compound  symmetry  system  functional  remark  result  expt.
Cu2SiSe3  Cc  -  r²SCAN  -  ρ 5.25 g/cm3; decomposition energy (negative if stable) 19 meV/atom; cohesive energy (E_coh) 3.69 eV atom⁻¹  density 5.237 g/cm³ (β, monoclinic, X-ray density)
CuYTe2  P3m1  -  r²SCAN  -  shear modulus 26 GPa; Young's modulus E 68 GPa  -
FeSr2O3Br  P4/nmm  -  r2SCAN+U+rVV10  -  shear modulus 40 GPa; Young's modulus E 97 GPa  -
W2B3  Imm2  (013) face  r²SCAN  -  surface energy γ 2.4 J/m²  -
Co4YB  P6/mmm  -  r2SCAN+DMFT at 600 K with a fixed double counting, paramagnetic  -  DMFT spectral gap in the paramagnetic state 0.0 eV; maximum DMFT instantaneous local moment √⟨m_z²⟩ 1.56 Bohr magnetons; largest long-lived local moment along one axis in paramagnetic DMFT 0.76 Bohr magnetons  -
V4MgO10  P-1  -  spin-polarised G0W0 from HSE06  -  separation between the conduction band edge and the lowest unoccupied d level in G₀W₀ starting from HSE06 0.00 eV  -
SrV8O20  P1  -  r2SCAN+U  -  ρ 3.40 g/cm3; decomposition energy (negative if stable) 14 meV/atom  -
tricopper silicide  P63/mmc  (10-10) face  r²SCAN  -  surface energy γ 1.1 J/m²  -
L21 InTiNi2  -  (110) face, no spin  r²SCAN  -  work function φ 4.4 eV  -
MnNiF6  R-3  (01-12) face  r2SCAN+U  -  E_vac − E_VBM 9.6 eV  -
LuAsP4  P21/m  -  r2SCAN+rVV10  -  calculated electronic band gap 0.4 eV  -
GdFeO3-type lanthanum titanium trioxide  -  -  r2SCAN+DMFT at 600 K with a fixed double counting  -  magnetic-ion character at the poorer band edge in DMFT, set to 0 if gapless or if a wide band determines the gap 0.00 %  -
Bi2AsS  R-3m  -  r2SCAN+rVV10  -  calculated electronic band gap 0.0 eV  -
Mg4SrGe3  P4/mmm  -  r²SCAN  -  B0 54 GPa  -
NiAs-type nickel bismuthide  -  -  PBEsol+DMFT at 600 K with a fixed double counting  -  magnetic-ion character at the poorer band edge in DMFT, set to 0 if gapless or if a wide band determines the gap 0.00 %  -
ZnCuFe  P4/nmm  -  r²SCAN  -  E_f 0.0 eV atom⁻¹  -
CuTbSi2  Cmcm  -  r²SCAN  -  E_f -0.6 eV atom⁻¹  -
CdBa2As2  Cmc21  -  HSE06+D3  -  calculated minimum direct energy gap 1.18 eV; ρ 5.79 g/cm3; decomposition energy (negative if stable) -49 meV/atom  -
CaSr2P4  Fdd2  (111) face  r²SCAN  -  surface energy γ 0.6 J/m²  -
infinite-layer CuCaO2  -  (101) face  r²SCAN  -  surface energy γ 1.2 J/m²  -
MnPrO4  I41/amd  -  r²SCAN  4f moments left out  magnetization M 0.0 Bohr magnetons per atom  -
CuGaOS  P21/c  -  r²SCAN  -  ρ 4.49 g/cm3; decomposition energy (negative if stable) 90 meV/atom; cohesive energy (E_coh) 4.20 eV atom⁻¹  -
SnP2Se6  R3  -  HSE06  -  calculated minimum direct energy gap 1.64 eV  -
Cu2ZrSn  Fm-3m  -  r²SCAN  -  calculated electronic band gap 0.0 eV  -